Computed values

[r2SCAN] Ge₃NiSr [I4mm, #107]: plasma energy ħω_p (r2SCAN) = 4.82 eV, electrical resistivity of a square nanowire 8 nm wide at 300 K (r2SCAN) = 33.4 μΩ cm, resistivity due to phonon scattering at 77 K, calculated with Ziman's formula = 3.26 μΩ cm, temperature coefficient of resistivity (TCR) due to electron-phonon scattering at 300 K, calculated with r2SCAN = 0.36 % per K, τ_Drude (300 K, r2SCAN) = 10.5 fs, ratio of the largest to the smallest principal resistivity calculated with r2SCAN = 1.55
[r²SCAN+rVV10] CsAuI2Br [I4/mmm]: formation energy from the elements = -0.9 eV per atom
[r²SCAN+rVV10, averaged at 300 K] Li2TeO3 [C2/c]: average effective mass of holes = 4.47 m₀
[r2SCAN] BrF₄Na [I4/mcm, #140] (remark: without LO-TO splitting): top zone-centre optical mode = 515 cm^-1